First-principles data

At the DFT-r2SCAN level, tetragonal KIn2CSb [No. 99] shows a mean atomic volume of 28.2 Å³/atom.
According to DFT-r2SCAN, trigonal Ti2ZrCN2 [No. 156] (-2% [1-100] uniaxial strain) has a cell parameter a of 3.073 Å, a unit cell dimension c of 7.643 Å, a density of 5.960 g cm⁻³, a mean nearest-neighbor separation of 2.146 Å, a distance from carbon to the closest atom in its first coordination shell of 2.129 Å and a distance from carbon to the furthest atom in its first coordination sphere of 2.264 Å.